DFT (r2SCAN) gives Fr2AsIBr4 (I4mm, No. 107) an E_form of -1.34 eV per atom.
DFT (r2SCAN) gives VGeO4 (I-4, No. 82) (-3% strain along the [001] axis, no transverse cell relaxation) a total magnetic moment per atom of 0.17 μB per atom.
DFT (r2SCAN) gives In3Al2N3P2 (R3m, No. 160) (at the lattice parameters of Ga3Al2N3P2) a lowest optical phonon frequency at Γ (imaginary shown as negative) of -37.58 cm^-1.
optB86b-vdW gives wurtsalt ZnZrN2 ((0001) in-plane biaxial strain of +3%, no out-of-plane cell relaxation) a calculated min. direct gap of 2.336 eV.
PBEsol+D3 gives B1 sodium fluoride ((111) biaxial strain, ε = -3%) a calculated electronic band gap of 6.42 eV. Experimentally, unstrained NaF (Fm-3m) has a band gap of 12.0 eV (298 K, approximate value).
LAK gives Zn3SSe2 (P3m1, No. 156) a calculated electronic band gap of 2.43 eV.
PET-OMAD-S (machine-learned potential) gives AlB4P3As2 (R3m) (at 6 GPa) a cell volume per atom of 13.3 Å³/atom.
PET-MAD-S 1.6 (machine-learned potential) gives Cs4ZnSb2 (R-3m, No. 166) an elastic stiffness constant C44 of 4.12 GPa, a Poisson's ratio (Voigt–Reuss–Hill average) of 0.285, a polycrystalline P-wave velocity of 2.130 km s⁻¹, a transverse wave speed cT in a polycrystalline solid of 1.167 km s⁻¹ and a Debye temperature from elastic constants of 102.9 K.
DFT (r2SCAN) gives Zr3Zn2In (P4/mmm, No. 123) a cell parameter a of 3.080 Å, a lattice constant c of 12.34 Å, a mass per unit volume of 7.369 g cm⁻³, a nearest-neighbor distance averaged over all atoms of 2.920 Å and a mean bond length at the In site for 12-fold coordination of 3.158 Å.
HISS+SOC gives Ag2GeSiS4 (Fmm2, No. 42) a calculated electronic band gap of 2.47 eV.
PBEsol+U predicts that Mg2Ga2O5 (R3m, No. 160) (remark: doubtful) has a hole eff. mass (directional harmonic avg.) of 3.026 m_0.
DFT (PBEsol) gives C40 NbSi2 (P6422) an intrinsic resistivity at 300 K of 32.3 uOhm cm. Measurements on it find a resistivity of 50.4 μΩ cm (bulk material, depends strongly on preparation).
LDA (VWN) gives W3Mo3Rh2 (P-4m2, No. 115) (remark: doubtful) a near-Fermi-level density of states (DOS, window half-width ≈ 0.2 eV) of 1.085 states/eV per atom.
DFT (PBEsol) predicts that Cs2HgBr (Cmcm) (remark: doubtful) has a near-Fermi-level density of states (DOS, window half-width ≈ 0.2 eV) of 0.400 states/eV per atom.
DFT (PBEsol) predicts that Co4Ni (I4/m, No. 87) has a near-Fermi-level density of states (DOS, window half-width ≈ 0.4 eV) of 1.113 states/eV per atom, a spin polarization ratio near the Fermi energy of -59.19 %, a polycrystalline shear modulus in the Voigt-Reuss-Hill approximation of 116.6 GPa, a Young's modulus (Voigt–Reuss–Hill average) of 301.0 GPa, an elastic stiffness constant C11 of 367.5 GPa and an elastic stiffness constant C12 of 160.5 GPa.
hybrid DFT (HSE06) gives SrPtZn2Ga (Imm2, No. 44) a Debye temperature from elastic constants of 208.0 K.